DFT results

compound	case	theory	remark	result
an adlayer of AlF on Al-terminated D023-ZrAl3(110)	1.47 nm² cell	rev-vdW-DF2	not checked against measurements	mean adsorption energy per adsorbate (negative if bound) (0.7 per nm²) -1.64 eV; mean adsorption energy per adsorbate (negative if bound) (10.2 per nm²) -1.93 eV; mean adsorption energy per adsorbate (negative if bound) (12.2 per nm²) -1.84 eV; mean adsorption energy per adsorbate (negative if bound) (12.9 per nm²) -1.81 eV; mean adsorption energy per adsorbate (negative if bound) (13.6 per nm²) -1.77 eV
an adlayer of AlCl on Al/Ru-terminated RuAl(110)	1.01 nm² cell	rev-vdW-DF2	not checked against measurements	mean adsorption energy per adsorbate (negative if bound) (1.0 per nm²) -3.02 eV; mean adsorption energy per adsorbate (negative if bound) (7.9 per nm²) -3.44 eV; mean adsorption energy per adsorbate (negative if bound) (8.9 per nm²) -3.31 eV; mean adsorption energy per adsorbate (negative if bound) (9.9 per nm²) -3.18 eV; mean adsorption energy per adsorbate (negative if bound) (10.9 per nm²) -2.92 eV; mean adsorption energy per adsorbate (negative if bound) (11.8 per nm²) -2.70 eV
Rh(100) carrying a 1,3-cyclohexadiene adlayer	1.16 nm² cell, chd: 1,3-cyclohexadiene	RPBE//rev-vdW-DF2	not checked against measurements; at best metastable in rev-vdW-DF2; a forced packing, past saturation; lies above a mixture of thinner and denser layers in rev-vdW-DF2	mean adsorption energy per adsorbate (negative if bound) (4.3 per nm²) 0.95 eV